Simulation summary

Q: What does revPBE give for the (110) face of 3C-metallic silver (8.5 Å film)?
A: The work function is 4.02 eV.
Experiment gives it a work function of 4.52 eV (single crystal, (110) face, photoelectric).

Task: estimate the PBE0 result for tetragonal ordered CuI0.5Br0.5 [P-4m2] (remark: doubtful: it includes the strain energy of another functional's geometry).
Answer: energy of mixing from CuI and CuBr in the F-43m structure 9.260 meV/atom

Task: estimate the DFT (PBE) result for neutral Ge on the Au site in hexagonal AuGeSc [P63mc] (36-atom cell).
Answer: mean outward shift of the defect site's first shell of neighbours -0.042 Å and largest shift of a host atom 0.201 Å

Q: What does DFT (PBE) give for the (010) face of monoclinic Cu3In2O6Y [C2/m] (15.2 Å film)?
A: The ionization potential is 4.53 eV.

Task: estimate the DFT (PBEsol) result for monoclinic Ag2Cl5Cu2Li [Cm].
Answer: volume 20.9 Å³ per atom

Task: estimate the PET-OMAD-S (machine-learned potential) result for a neutral vacant Ga site in tetragonal ordered In0.5Ga0.5Te [P4/mmm] (32-atom cell, from the pure elements).
Answer: defect formation energy 0.59 eV

Q: What does PBE+D3(BJ) give for monoclinic ordered PbSn0.5Si0.5Cl6 [C2] (remark: doubtful)?
A: The hole mass (harmonic mean over directions) is 3.524 m_e.

Q: What does DFT (PBEsol) give for the (0001) face of hcp copper (10.3 Å film)?
A: The mean distance to the nearest neighbour is 2.516 Å, the distance between the film's outermost nuclei is 8.227 Å and the shortest distance between two atoms is 2.516 Å.

Task: estimate the rSCAN result for a neutral vacant Mg site (next to 2 P and 2 Se) in tetragonal Mg4P2Se [P4/mmm] (28-atom cell, from the pure elements) (remark: doubtful: it includes the strain energy of another functional's geometry).
Answer: defect formation energy 2.17 eV

Task: estimate the PW91 result for the (110) face of orthorhombic ordered Hf0.5Ti0.5Si2 [F222] (8.5 Å film).
Answer: density of states within about 0.2 eV of the Fermi level 0.614 states/eV per atom

Task: estimate the DFT (PBE) result for rhombohedral ordered CdS0.2Te0.8 [R3m].
Answer: calculated band gap 0.27 eV

Task: estimate the PET-OMat-S (machine-learned potential) result for the (010) face of orthorhombic MoTi [Cmmm] (11.6 Å film).
Answer: surface energy 1.95 J/m²

Q: What does DFT (PBEsol) give for the (100) face of orthorhombic Br2CuLi [Pmn21] (6.0 Å film)?
A: The electron affinity is 2.93 eV.

Task: estimate the SevenNet-0 (machine-learned potential) result for hexagonal Al3Hf4Zr [P-6m2].
Answer: elastic Debye temperature 201.3 K

Task: estimate the DFT-LDA result for a 2D sheet of bulk Janus 3R-MoSSe (2 layers) (remark: doubtful).
Answer: ionization potential 4.67 eV

Q: What does rVV10 give for a 2D sheet of hexagonal CdPbTe2 [P63mc] (1 layer)?
A: The cleavage energy is 0.82 J/m².

Task: estimate the DFT (PBE) result for orthorhombic CHfN2Zr2 [Fmm2].
Answer: lattice constant a 4.608 Å, lattice constant b 4.609 Å, lattice constant c 13.89 Å, density 9.029 g/cm³, mean distance to the nearest neighbour 2.287 Å and mean distance from Zr to its 6 nearest neighbours 2.315 Å

Q: What does PET-OMat-S (machine-learned potential) give for the (11-20) face of delafossite CoO2Pd [R-3m] (4.2 Å film)?
A: The surface energy is 1.26 J/m².

Q: What does r2SCAN meta-GGA give for hexagonal Au2IrPt [P-6m2]?
A: The energy of formation is 0.27 eV per atom.

Task: estimate the r2SCAN meta-GGA result for the (010) face of orthorhombic ordered W0.75Mo0.25Si2 [Immm] (7.9 Å film) (remark: doubtful: it includes the strain energy of another functional's geometry).
Answer: surface energy 2.55 J/m²

Q: What does PBE0 give for substitutional In on the Zn site in hexagonal KPZn [P63/mmc] (under -1% of biaxial strain in the (0001) plane, 1 in 8)?
A: The calculated widest gap near the Fermi level is 1.266 eV and the calculated gap between filled and empty levels is 0.000 eV.

Q: What does vdW-DF give for the (110) face of orthorhombic B4OsRu [Pmm2] (7.3 Å film) (remark: doubtful: it includes the strain energy of another functional's geometry)?
A: The surface energy is 2.04 J/m².

Q: What does EAM (force field) give for the (001) face of monoclinic MgPb [C2/m] (5.4 Å film)?
A: The surface energy is 0.52 J/m².

Q: What does rev-vdW-DF2 give for Mo3Se5Te [Cm]?
A: The hole mass (harmonic mean over directions) is 0.981 m_e.